hydroxylated w-ZnO(0001) with a bridging OH coverage of 5.6 nm⁻², surface Zn atom (bonded to 4 O; 1.3 Å below the adsorbate-free surface's top heavy atom; one of 4 alike) beside intact adsorbed C2H4, adsorbed at an areal density of 0.92/nm² by r2SCAN ΔSCF on r2SCAN+rVV10 geometries (remark: the slab has an unscreened polarization field; a bond of the surface opens) → final-state (screening) part of the Zn 2p3/2 shift (relative to the substrate's own line) 0.19 eV